{"compound": "VRu2Si", "space_group": "P42/mmc", "method": "PBEsol", "average volume per atom [Å^3/atom]": 12.7}
{"compound": "TiNbCo₆", "space_group": "Fm3̄m", "system": "neutral cobalt vacancy, supercell of 32 atoms", "method": "PBEsol", "electronic density of states near the Fermi level (within about 0.4 eV) [states/eV per atom]": 1.281, "spin polarization ratio near the Fermi energy [%]": -9.60, "total spin magnetic moment of the cell [μ_B]": 3.793, "largest local magnetic moment (spin contribution) [μ_B]": 0.536}